Q: What does LAK on r2SCAN geometries give for an O atom (bonded to 3 In at 2.10 to 2.12 Å) in am-In$_{2}$O$_{3}$ (no defects, quench #4) (remark: such values missed their lab check; a learned potential made the glass)?
A: The ¹⁷O quadrupole coupling C_Q (eQV_zz/h) is 4.41 MHz.

Q: What does PBEsol give for diffusion of the Si vacancy along the coincidence interface of tetragonal MoSi2(110) with N-terminated WC-type TaN(0001) (matched at 4:9 surface cells, rotated by 0.1°, TaN strained by 2.8% and 2.5%) (remark: the same calculation in r2SCAN missed its lab check; an idealized interface)?
A: The defect segregation energy with respect to bulk MoSi$_{2}$ (negative = bound) is -1.72 eV.

Task: estimate the ωB97M-V//ωB97X-D3(BJ) result for the PH$_{2}$ + H channel of gas-phase PH$_{3}$ dissociation (remark: not checked against measurements).
Answer: energy required to break the bond at T = 0 K 3.50 eV

Q: What does TASK give for oxygen vacancy near the a-Al$_{2}$O$_{3}$/a-SiO$_{2}$ interface (at a depth of 5.2 Å in amorphous Al$_{2}$O$_{3}$ from interface 1, 4-fold coordinated by Al) (remark: one site in one model; shallow levels aren't counted; a nearby site is lower; a lower state of another sort isn't counted; includes a wider rearrangement of the stack; a lower structure may be missing)?
A: The lowest-formation-energy charge state with the Fermi level at the valence band edge of amorphous Al$_{2}$O$_{3}$ is 2 e and the defect charge state with the Fermi level at the conduction band edge of amorphous Al$_{2}$O$_{3}$ is -2 e.

Task: estimate the r2SCAN result for the Ni$_{\mathrm{i}}$ defect in Mo$_{2}$C (space group Pbcn) (remark: not checked against measurements).
Answer: solution energy of Ni relative to bulk Ni 3.13 eV

Task: estimate the r2SCAN on HSE06 geometries result for the Si$_{\mathrm{Ga}}$–Zn$_{\mathrm{Ga}}$ center in ZnGaInO$_{4}$ (space group P2/m) (Ga and Zn ordered in rows, charge +1, spin 1/2, about C1 symmetry, nucleus: O with 1 Ga at 1.94 Å and 2 Zn at 2.06 to 2.15 Å, with the most spin).
Answer: ¹⁷O quadrupolar coupling constant C$_{Q}$ -7.49 MHz and ∫(ρ↑ − ρ↓) dV over the atom's Voronoi cell 0.575 electrons

Q: What does RPBE//rev-vdW-DF2 give for the reaction Ni(NO)* → Ni* + NO* on Al/Ni-terminated NiAl(110) (remark: this method puts whole depositions too far uphill)?
A: The reaction energy for separately adsorbed reactants and products is 0.96 eV.

Q: What does r2SCAN+rVV10 give for an unsupported (101) nanosheet comprising 4 cationic layers of orthorhombic Pca21-HfO$_{2}$ (P ∥ c, 1×2 cell, 1 O²⁻ moved (P− face → P+ face) per 73 Å²) (remark: not checked against measurements; it may have no barrier to the lower form; only metastable; the k-mesh can miss a band edge)?
A: The ionization energy at the positive polar face is 6.17 eV, the IP on the negative side of the polarization is 6.19 eV, the electron affinity of the positive polar surface is 2.85 eV, the electron affinity E$_{vac}$ − E$_{C}$ on the side with negative bound polarization charge is 2.87 eV and the theoretical band gap (counting any surface states) is 3.32 eV.

Task: estimate the r2SCAN ΔSCF on r2SCAN+rVV10 geometries result for a surface Mo atom (bonded to 10 Mo, and to Cl and Mo of the adsorbate; level with the adsorbate-free surface's top heavy atom; one of 2 alike) beside intact adsorbed MoCl5 on bare Mo(110) slab (at a coverage of 0.89/nm²) (remark: its lab check passed, but had no case like this; may be in another magnetic state; at best metastable, as a reacted form is lower).
Answer: Mo 3d5/2 binding energy (referenced to the Fermi level, calibrated to one measured line) 227.64 eV, ΔBE(Mo 3d5/2) vs. the substrate peak -0.26 eV, initial-state contribution to the Mo 3d5/2 core-level shift relative to the substrate peak -0.22 eV and ΔBE_final(Mo 3d5/2) vs. substrate peak -0.04 eV

Task: estimate the r2SCAN+rVV10//rev-vdW-DF2 result for atomic fluorine adsorbed on Si-terminated CoSi$_{2}$(111) (remark: the same calculation in rev-vdW-DF2 missed its lab check).
Answer: adsorption energy E$_{ads}$ (negative = bound) -4.88 eV and formation energy referenced to gas-phase HF and H$_{2}$ -1.21 eV

Q: What does ωB97M-V//r2SCAN+rVV10 give for CO adsorbed on β-Si3N4(0001) with 6.0 NH2 and 6.0 NH per nm² (coverage 0.67 per nm², intact) (remark: not checked against measurements; at best metastable, as a reacted form is lower in r2SCAN+rVV10)?
A: The adsorption energy (negative if bound) is -0.16 eV.

Q: What does DD-r2SCAN give for the H$_{\mathrm{i}}$ defect in 4H-SiC (total spin moment of 0 μB in the +1 charge state and 1 μB in the 0 charge state) (remark: one charge is never the lowest (negative U))?
A: The charge-state transition level (0/1+) referenced to the VBM is 2.45 eV and the charge-state transition level (0/1+) under the CBM is 1.05 eV.

Task: estimate the RPBE//rev-vdW-DF2 result for AlHCl₂(ads) → AlCl₂(ads) + H(ads) on Al-terminated γ-TiAl(110) (remark: this method puts whole depositions too far uphill).
Answer: reaction energy for separately adsorbed reactants and products -0.38 eV

Q: What does optB88-vdW//rev-vdW-DF2 give for CH$_{2}$CC* dissociation to CHCC* + H* on Si-terminated PtSi(011) (cell axes ordered b < a < c) (remark: the same calculation in rev-vdW-DF2 missed its lab check; the barrier may be too low, as DFT didn't follow the whole path)?
A: The activation energy from the adsorbed reactant is 1.77 eV.

Task: estimate the r2SCAN with a full core hole result for an O atom (neighbours Ga at 1.95 Å (which has 4 O), In at 2.10 Å (6 O), In at 2.12 Å (6 O); 3.27 Å from the defect) at an O vacancy (charge 0; the missing O was bonded to 1 Ga and 2 Zn; nearest metals Ga at 1.6 Å, Zn at 1.7 Å, Zn at 1.7 Å, Zn at 3.0 Å and Zn at 3.2 Å) in amorphous InGaZnO_x (In/Ga/Zn molar ratio 5/1/3) (1 eV line broadening, absolute energy scale set by the measured peak of ZnO) (remark: such values missed their lab check; a learned potential made the glass).
Answer: photon energy at which the O K-edge absorption cross section first reaches 0.25 Mb 531.63 eV, O K-edge XAS centroid (528–548 eV) 538.59 eV, X-ray absorption peak energy E$_{p}$ (O K edge, 1st of 3 peaks) 533.1 eV, E$_{peak}$ (O K-edge XAS, 2nd of 3 peaks) 538.1 eV and energy position of peak 3 of 3 in the O K-edge absorption spectrum 545.5 eV

Q: What does PBEsol on HSE06 geometries give for interstitial W in diamond cubic Si (space group Fd-3m) (charge +1, spin 1/2, about C3v symmetry, nucleus: Si with 4 Si at 2.35 to 2.37 Å, 5.93 Å from the atom with the most spin, mean of 3 alike) (remark: sensitive to the k-mesh)?
A: The ∫(ρ↑ − ρ↓) dV over the atom's Voronoi cell is 0.008 electrons.

Task: estimate the PBEsol result for the Si vacancy on Ni/Si-terminated fluorite NiSi2(331) (most stable termination, unreconstructed) (remark: not checked against measurements; which defect holds an off-stoichiometry is unsure; this ideal face wouldn't be stable in equilibrium).
Answer: effective formation energy (stoichiometric bulk reference, 300 °C) 1.09 eV

Q: What does r2SCAN+rVV10 give for the reaction BH2* → BH* + H* (decomposition of an adsorbed fragment; the group's H moves to a surface Si atom that is three or more bonds from its site, and its B atom bonds to a surface Si atom that is two bonds from its site) at the two atoms of one dimer (Si-BH2 and Si-H) on otherwise pristine Si(001)-2×1 surface except for one Ge atom located just underneath the site (in-plane supercell area 2.36 nm²) (remark: the path was followed in a higher electronic state; the surface rearranged as it relaxed)?
A: The length of the newly formed H-Si bond in the product is 1.49 Å and the length of the newly formed B-Si bond in the product is 2.00 Å.

Task: estimate the LAK on r2SCAN geometries result for bulk InP (F-43m) in which 1.56% of the phosphorus sites are occupied by silicon (impurity density 3.1×10²⁰ cm⁻³) (non-SOC calculation, ordered array of charge-neutral dopants, undoped r2SCAN+rVV10 cell parameters) (remark: not checked against measurements).
Answer: E$_{v}$(doped) − E$_{v}$(undoped) for the lowest sublevel of the split edge -0.246 eV, weight of the lowest split VBM level in the spectral function 20 %, shift of the second-lowest VBM sublevel (doped − undoped) 0.115 eV and spectral weight carried by the second-lowest component of the split valence band maximum 79 %

Task: estimate the optB88-vdW//r2SCAN+rVV10 result for the reaction Ru(C5H5)* + H2 → RuH* + CpH on amorphous SiO2 with 4.1 OH per nm², carrying the product of O-H* + RuCp2 → O-Ru(C5H5)* + CpH (in-plane cell area 1.45 nm²) (remark: not checked against measurements; a lower path may exist; a structure isn't fully relaxed; one patch of a glass that a learned potential made; the precursor's own reaction is doubtful; the slab has a lower form).
Answer: activation energy from the adsorbed state 1.24 eV and transition-state energy relative to the separated reactants 0.92 eV

Task: estimate the r2SCAN+rVV10 result for one H2 molecule in H$_{12}$Si$_{108}$ model of a-Si:H with 10% H (deepest energy well in a single cell, centered 2.89 Å from the closest atom of the undisturbed matrix, with a closest contact of 2.66 Å between H and Si) (remark: not checked against measurements; a learned potential made the glass).
Answer: E$_{sol}$ (vs. free gas, < 0 if bound) 0.01 eV and zero-point energy (ZPE) contribution to the energy of solution 0.07 eV

Task: estimate the rev-vdW-DF2 on r2SCAN+rVV10 geometries result for the reaction Si-O + H2O → Si-OH + H-O of one molecule with one Si-O bond in porous carbon-doped oxide (SiCOH) with a methyl-to-silicon ratio of 2:3 (Si$_{27}$C$_{18}$O$_{45}$H$_{54}$ supercell) (at one 1.63 Å bond selected for a low product energy, attacked Si coordinated by 3 O and 1 C, leaving O by 2 Si, Si–O–Si angle 160°) (remark: not checked against measurements; the glass is a bond-switching model).
Answer: E(pre-reaction complex) − E(empty glass) − E(free molecule) -0.22 eV

Q: What does HSE06 give for chlorine incorporated in place of oxygen in an amorphous Ga-Zn-O network (Ga-to-Zn ratio of 1 to 1) (at an O position whose bonds measured 1.92 and 1.96 Å to Ga and 2.00 and 2.21 Å to Zn before the defect was created) (remark: a learned potential made the glass; not checked against measurements; one site in one model; the ion has left its site, so it's more like an interstitial near a neutral vacancy; includes a lasting rearrangement of the glass)?
A: The charge-state transition level (1-/1+) under the CBM is -0.21 eV.

Task: estimate the B2GP-PLYP-D3(BJ)//ωB97X-D3(BJ) result for dissociative electron attachment to gas-phase IrO(OH)$_{2}$ forming OH⁻ and IrO(OH) (remark: not checked against measurements).
Answer: 0 K thermochemical threshold energy 1.09 eV

Task: estimate the r2SCAN + SOC + Boltzmann transport with a constant mean free path result for Ba$_{3}$Ge$_{5}$ (space group Cmcm) (r2SCAN-relaxed structure, b < a < c) (remark: the same calculation in r2SCAN missed its lab check).
Answer: apparent carrier concentration from the magnitude of the mean Hall coefficient at 295 K 2.48 ×10²² cm⁻³ and Hall mobility per nm of mean free path at 295 K 0.678 cm²/Vs

Task: estimate the LAK on r2SCAN geometries result for an O atom (bonded to 2 In, 1 Ga and 1 Zn at 1.92 to 2.38 Å) in amorphous InGaZnO_x (In/Ga/Zn molar ratio 4/2/3) (no defects, quench #6) (remark: such values missed their lab check; a learned potential made the glass).
Answer: ¹⁷O quadrupole coupling C_Q (eQV_zz/h) 4.06 MHz

Task: estimate the HSE06 result for CdCoLa$_{4}$ (space group F$\bar{4}$3m) (geometry optimized at the r²SCAN level).
Answer: ρλ at constant λ 43.9 ×10⁻¹⁶ Ω m²

Task: estimate the transition-state theory on optB88-vdW//r2SCAN+rVV10 result for the reaction [C6H15O3Si]* + Ru(tmm)(CO)3 → [C6H15O3Si]Ru(tmm)(CO)2* + CO (Ru(tmm)(CO)3 = tricarbonyl(trimethylenemethane)ruthenium) at a full inhibitor layer of trimethoxy(propyl)silane (bound by Si(nPr)(OMe)3 → SiC6H15O3* + ½ H2; 1.8 per nm²) on Pt(111) (clean surface) (10 Pa gas pressure, 1.67 nm² cell) (remark: not checked against measurements; an unconfirmed saddle; with estimated vibrations).
Answer: log₁₀ of the net reaction rate per surface site (s⁻¹) at 150 °C, side reactions ignored -14.8, log₁₀ of the net reaction rate per surface site (s⁻¹) at 250 °C, side reactions ignored -12.3 and log₁₀ of the net reaction rate per surface site (s⁻¹) at 350 °C, side reactions ignored -10.6

Task: estimate the rev-vdW-DF2//r2SCAN+rVV10 result for the reaction butanal → C4H7O* + H* (by C-H scission) on O-covered TiN(111) (1 ML O in the sites the next N layer would occupy), 1/3 of the O carrying H (in-plane cell area 0.93 nm²) (remark: r2SCAN+rVV10 missed its lab check on barriers; a lower path may exist).
Answer: activation energy from the adsorbed state 3.30 eV and transition-state energy relative to the separated reactants 2.60 eV

Q: What does r2SCAN give for an O atom (bonded to 3 In and 1 Zn; 3.34 Å from the defect) at an O vacancy (charge 0; the missing O was bonded to 1 In and 3 Zn; nearest metals In at 1.5 Å, Zn at 1.7 Å, Zn at 2.4 Å, Zn at 2.4 Å and In at 3.4 Å) in amorphous In-Zn oxide (In:Zn = 1:1) (remark: not checked against measurements; a learned potential made the glass; with the core hole its sign may differ)?
A: The initial-state O 1s core-level shift (CLS) from the mean O binding energy in the defect-free film is 0.37 eV and the O 1s binding energy shift without final-state effects, relative to the same atom in the absence of the defect is -0.17 eV.

Q: What does HSE06 on r2SCAN geometries give for an interstitial metal atom, Al, in organosilicate low-k dielectric (SiCOH) with [CH3]/[Si] = 2/3 (ε$_{F}$ = E$_{g}$/2, referenced to the VBM) (remark: not checked against measurements; the glass is a bond-switching model)?
A: The q of the most stable charge state is 1 e.

Task: estimate the LC-ωPBE-D3(BJ)/SMD//B3LYP-D4 result for Ge-O bond breaking by HF(aq) plus H$_{3}$O⁺(aq) in SiGe modeled as a GeH$_{2}$(SiH$_{3}$)-OH cluster (microsolvated by 3 additional H2O, c(preassociated etchant) = 1 mol/L, associative path) (remark: this method missed its lab check; rough, as its top isn't a saddle).
Answer: activation free energy at 25 °C (largest rise from the reactants or any earlier minimum) 28.3 kJ mol⁻¹ and lg(k/s⁻¹) per bond from Eyring theory at 25 °C and c(preassociated etchant) = 1 mol/L 7.8